{"formula": "GaN, layered hexagonal, buckling suppressed by constraint, cation-site dopants Zn (12.5%) and Ge (12.5%)", "case": "zero stress, one Ga36Zn6Ge6N48 special quasirandom structure (SQS)", "xc": "r2SCAN+rVV10", "ECN(N)": 3.5, "mean interatomic distance from N to its bonded neighbors [angstrom]": 1.938}
{"formula": "rock salt AlN with Li on 4.17% of the cation sites and Ta on 4.17% of the cation sites", "case": "stress-free, one quasi-random Al44Li2Ta2N48 cell", "xc": "r2SCAN+rVV10", "ECN(N)": 5.9, "mean interatomic distance from N to its bonded neighbors [angstrom]": 2.026}
{"formula": "rock salt AlN with Sr on 8.33% of the cation sites and Ge on 8.33% of the cation sites", "case": "stress-free, one quasi-random Al40Sr4Ge4N48 cell", "xc": "r2SCAN+rVV10", "ECN(N)": 5.3, "mean interatomic distance from N to its bonded neighbors [angstrom]": 2.043}